Simulation summary

Cs3TlW2S8 in P-3m1 by r2SCAN+rVV10 -> minimum W–S interatomic distance 2.16 Å, minimum Tl–S interatomic distance 3.03 Å, minimum Cs–S interatomic distance 3.50 Å
Rh3AuB in R-3m by r²SCAN -> minimum Rh–B interatomic distance 2.10 Å, minimum Rh–Au interatomic distance 2.76 Å
WO(AsO4) in C2/c by r2SCAN+U -> minimum As–O interatomic distance 1.68 Å, minimum W–O interatomic distance 1.89 Å
Y5Fe2In4 in Pbam by r²SCAN -> minimum Fe–In interatomic distance 2.80 Å, minimum Y–Fe interatomic distance 2.90 Å, minimum Y–In interatomic distance 3.19 Å
BaSrCuGeSi2 in Fmmm by r²SCAN -> minimum Cu–Si interatomic distance 2.35 Å, minimum Cu–Ge interatomic distance 2.40 Å, minimum Ba–Ge interatomic distance 3.41 Å, minimum Sr–Ge interatomic distance 3.41 Å
Y2Ni3AgGe4 in P-4m2 by r²SCAN -> minimum Ni–Ge interatomic distance 2.31 Å, minimum Ag–Ge interatomic distance 2.52 Å, minimum Y–Ge interatomic distance 3.10 Å
CaOsSi in P4/nmm by r²SCAN -> minimum Os–Si interatomic distance 2.41 Å, minimum Ca–Os interatomic distance 3.03 Å
Hf2IrPd in Fm-3m by r²SCAN -> minimum Hf–Ir interatomic distance 2.84 Å, minimum Hf–Pd interatomic distance 2.84 Å